Calculated properties

HSE06 on r²SCAN geometries gives an O atom (bonded to 2 Ga and 1 Zn; 2.81 Å from the defect) at interstitial H (charge +1; as a hydroxyl; nearest metals Ga at 2.3 Å, Ga at 2.4 Å, Ga at 2.7 Å, Ga at 3.0 Å and Ga at 3.0 Å) in amorphous phase of In-Ga-Zn-O with 1:4:1 cation stoichiometry (remark: such values missed their lab check; a learned potential made the glass) a ¹⁷O C_Q of 4.00 MHz.
r2SCAN meta-GGA predicts that an O atom (bonded to 1 In, 1 Ga and 1 Zn; 3.03 Å from the defect) at interstitial H (charge -1; as a hydroxyl; nearest metals Ga at 2.4 Å, Ga at 2.4 Å, Zn at 2.6 Å, Ga at 3.2 Å and Ga at 3.3 Å) in amorphous InGaZnO4 cooled from the melt at 3 K/ps (remark: such values missed their lab check; a learned potential made the glass; it may ionize in a larger cell; metals trap two of the electrons, and in HSE06 such forms are almost never as stable as charge +1) has a ¹⁷O C_Q of 5.04 MHz and a quadrupolar asymmetry of 0.25.
r2SCAN meta-GGA predicts that an O atom (bonded to 1 In and 2 Ga at 1.85 to 2.17 Å) in amorphous phase of In-Ga-Zn-O with 1:3:2 cation stoichiometry (pristine structure from quench run 6) (remark: such values missed their lab check; a learned potential made the glass) has a ¹⁷O C_Q of 4.89 MHz and a quadrupolar asymmetry of 0.88.
LAK on r²SCAN geometries predicts that an O atom (bonded to 2 In and 2 Ga; 2.90 Å from the defect) at an O vacancy (charge 0; the missing O was bonded to 3 Ga; nearest metals Ga at 1.5 Å, Ga at 1.5 Å, Ga at 2.4 Å, Ga at 3.0 Å and Ga at 3.0 Å) in amorphous In-Ga oxide (In:Ga = 1:2) (remark: such values missed their lab check; a learned potential made the glass) has a ¹⁷O C_Q of 0.88 MHz.
LAK on r²SCAN geometries predicts that an O atom (of a hydroxyl; neighbours Ga at 1.96 Å (which has 5 O), In at 2.21 Å (5 O), In at 2.46 Å (6 O); H at 0.974 Å; 0.97 Å from the defect) at an O vacancy holding two H (charge +2; as one H on metal and a hydroxyl; the missing O was bonded to 2 In and 2 Ga; nearest metals Ga at 1.7 Å, In at 2.3 Å, In at 2.4 Å, Ga at 2.6 Å and In at 3.5 Å) in amorphous phase of In-Ga-Zn-O with 3:2:1 cation stoichiometry (remark: such values missed their lab check; a learned potential made the glass; the sign means little, as η is near 1) has a ¹⁷O C_Q of -6.13 MHz and a quadrupolar asymmetry of 0.79.
r2SCAN meta-GGA predicts that an O atom (bonded to 2 In and 2 Ga; 3.89 Å from the defect) at interstitial H (charge -1; as a hydroxyl; nearest metals Ga at 2.3 Å, Ga at 2.6 Å, In at 2.6 Å, Ga at 2.6 Å and In at 2.7 Å) in amorphous In-Ga oxide (In:Ga = 1:1) (remark: such values missed their lab check; a learned potential made the glass; metals trap two of the electrons, and in HSE06 such forms are almost never as stable as charge +1; includes a lasting rearrangement of the glass) has a ¹⁷O C_Q of -2.08 MHz and a quadrupolar asymmetry of 0.50.
LAK on r²SCAN geometries predicts that an O atom (bonded to 2 In, 1 Ga and 1 Zn; 3.77 Å from the defect) at interstitial H (charge -1; as H on metal; nearest metals Ga at 1.7 Å, In at 2.2 Å, Ga at 2.8 Å, Zn at 2.9 Å and In at 3.0 Å) in amorphous phase of In-Ga-Zn-O with 2:3:1 cation stoichiometry (remark: such values missed their lab check; a learned potential made the glass; usually not the lowest form at this charge; includes a lasting rearrangement of the glass) has a ¹⁷O C_Q of -2.33 MHz.
r2SCAN meta-GGA gives an O atom (bonded to 2 Ga and 1 Zn; 2.38 Å from the defect) at an O vacancy holding one H (charge -1; as H on metal; the missing O was bonded to 2 Ga and 2 Zn; nearest metals Zn at 1.6 Å, Ga at 1.8 Å, Ga at 2.1 Å, Zn at 2.2 Å and Ga at 3.2 Å) in amorphous Ga-Zn oxide (Ga:Zn = 5:1) (remark: such values missed their lab check; a learned potential made the glass; metals trap two of the electrons) a ¹⁷O C_Q of 5.68 MHz and a quadrupolar asymmetry of 0.43.